Computed values

compound	symmetry	system	method	result
In5GaTeSe5	-	neutral In vacancy (site 3 of 5) in a sheet, 36-atom cell	DFT-r2SCAN	vertical distance between the top and bottom atoms 5.607 angstrom; mean radial displacement of the defect's first coordination shell (positive outward) -0.725 angstrom; largest host-atom relaxation distance 1.381 angstrom
triclinic Li5CuO4	P-1	-	r²SCAN-L	theoretical energy band gap 1.15 eV